Calculated properties

formula; space group; case; method; remark; result
Co8SiN; P-42m, #111; -; DFT-PBEsol; -; "density of states within about 0.2 eV of the Fermi level 1.036 states/eV per atom; spin polarisation near the Fermi level -21.51 %; largest spin moment on one atom 1.229 μB"
TiCoCuAl; Pmmm, #47; -; LAK; -; "density of states within about 0.2 eV of the Fermi level 0.700 states/eV per atom; mean Fermi velocity 3.350 10⁵ m/s"
Ta2Nb2Si3Ge; Pm, #6; -; DFT-PBEsol; -; density of states within about 0.2 eV of the Fermi level 0.401 states/eV per atom
Ta2Se; P4/nmm, #129; -; r2SCAN+rVV10; -; density of states within about 0.2 eV of the Fermi level 0.517 states/eV per atom
Sr2TiRuO6; I4/m; -3% biaxial strain in the (110) plane; DFT-PBE; -; "density of states within about 0.2 eV of the Fermi level 0.566 states/eV per atom; energy relative to the unstrained cell 27.58 meV/atom; mean in-plane stress, positive in tension -12.55 GPa"
MgSc7; P-6m2, #187; +1.2% biaxial strain parallel to (0001); DFT-PBE; -; density of states within about 0.2 eV of the Fermi level 1.874 states/eV per atom
Nb4CP3; Pmmm, #47; -; PW91; -; density of states within about 0.2 eV of the Fermi level 0.576 states/eV per atom
TaNbVN3; P3m1, #156; +3% axial strain along [0001] at fixed cross-section; revPBE; doubtful; density of states within about 0.2 eV of the Fermi level 0.089 states/eV per atom
Sr2MnRePb4; I-4m2, #119; -; DFT-PBE; -; "density of states within about 0.2 eV of the Fermi level 0.809 states/eV per atom; spin polarisation near the Fermi level -19.52 %; largest spin moment on one atom 3.525 μB"
CsS2; I4/mmm, #139; -; DFT-PBE; -; "density of states within about 0.2 eV of the Fermi level 1.589 states/eV per atom; mean Fermi velocity 1.727 10⁵ m/s"
ScTaAl2; Pmn21, #31; +2% biaxial strain parallel to (001); DFT-PBE; -; density of states within about 0.2 eV of the Fermi level 0.623 states/eV per atom
Be2SeSO2; R3m; -; AM05; -; density of states within about 0.2 eV of the Fermi level 0.175 states/eV per atom